| crystal | case | functional | remark | quadrupole coupling C_Q of ¹⁷O [MHz] |
|---|---|---|---|---|
| a-InGaZnO4 | O atom (bonded to 1 In, 1 Ga and 1 Zn; 3.66 Å from the defect) (the higher in coupling of 2 such) at interstitial H (charge +1; as a hydroxyl; nearest metals Ga at 2.5 Å, Zn at 2.5 Å, Zn at 2.7 Å, Ga at 2.7 Å and Ga at 2.8 Å) | HSE06 on r2SCAN geometries | such values missed their lab check; a learned potential made the glass; includes a lasting rearrangement of the glass | 5.55 |